DFT results

We ran PBE+D3(BJ) on a Hg-for-Ga substitution (site 2 of 2) in ordered Ga₀.₇₅Al₀.₂₅As (No. 115) (under +1% of biaxial strain in the (001) plane, 1 in 12) (remark: doubtful) and found that its net spin magnetization integrated over the cell is 0.094 μ_B and its largest atomic spin magnetic moment is 0.007 μ_B.

We ran PBEsol on the (0001) surface plane of Mn₃Sn (No. 194) (6.4 Å film) and found that its work function Φ is 4.54 eV.

We ran PBEsol on an Al-for-Si substitution in alpha-Pt₂Si (1 in 8) and found that its ΔE_sub is -0.29 eV.

We ran PBE+D3(BJ) on neutral Te on the Sb site in AuCd₂SbTe₅ (No. 156) (36-atom cell) and found that its density of electronic states g(E) within roughly 0.4 eV on either side of the Fermi level is 0.437 states/eV per atom.